crystal & space group & case & method & remark & isotropic ¹¹⁵In hyperfine coupling a [MHz] & axial ¹¹⁵In hyperfine coupling b (A∥ = a + 2b) [MHz] \\
\hline
bixbyite In2O3 & Ia-3 & vanadium (V, which isn't a vacancy) on In's site, charge 0, spin 1, on the In site with 6 O at a mean 2.19 Å, about C2 symmetry, nucleus: In with 6 O at 2.12 to 2.25 Å, 3.82 Å from the atom with the most spin, mean of 2 alike & PBEsol on HSE06 geometries & rough, as it's sensitive to the k-mesh; the isotropic part lacks core polarization & 12.8 & 0.33 \\